Computed values

1. K2PbGeBr6 (space group R3), at 6 GPa: DFT-PBEsol calculated smallest direct gap 2.692 eV
2. Al2SbAs (space group P4/mmm): DFT-HSE06 energy of formation -0.06 eV/atom
3. MgCdSi2S6 (space group R3): mBEEF energy of formation -0.70 eV/atom
4. orthorhombic TiRu<sub>2</sub>RhAl<sub>2</sub> (space group No. 65): DFT-PBEsol energy of formation -0.84 eV/atom
5. Cd2SrWO6 (space group C2/m): PET-OMAD-S+D3(BJ) (machine-learned potential) lowest optical phonon at the zone centre (negative if imaginary) 57.38 cm⁻¹
6. Al5PBi2Sb2 (space group R3m), +1.6% biaxial strain in the (0001) plane: DFT-HSE06 calculated smallest direct gap 0.364 eV
7. Ga4AlN4As (space group I-4m2): DFT-r2SCAN density 5.580 g/cm³, mean distance to the nearest neighbour 2.004 Å, lattice constant a 3.333 Å, lattice constant c 23.40 Å, mean distance from the N site to its 4 nearest neighbours 1.970 Å
8. orthorhombic Co<sub>2</sub>RhNi<sub>3</sub>Mg<sub>6</sub> (space group No. 71), (001)-plane biaxial strain: +2%: DFT-HSE06 volume 14.1 Å³/atom
9. Lu3TaO7 (space group C2221), on the lattice of La3TaO7: SevenNet-l3i5 (machine-learned potential) (remark: without LO-TO splitting) top optical phonon 778 cm-1
10. B1 zirconium nitride: HSEsol density of states within about 0.2 eV of the Fermi level 0.273 states/eV per atom, mean Fermi velocity 12.24 10⁵ m/s
11. tetragonal GeS<sub>2</sub> (germanium disulfide) (space group No. 122), (001)-plane biaxial strain: -1.5%: DFT-r2SCAN lowest optical phonon at the zone centre (negative if imaginary) 102.7 cm⁻¹
12. cubic Pb<sub>3</sub>P<sub>4</sub> (space group No. 215): DFT (LDA) density of states within about 0.2 eV of the Fermi level 0.101 states/eV per atom, shear modulus (Hill average) 23.76 GPa, Young's modulus (Hill average) 58.81 GPa, elastic constant C11 60.75 GPa, elastic constant C12 25.61 GPa, elastic constant C44 29.08 GPa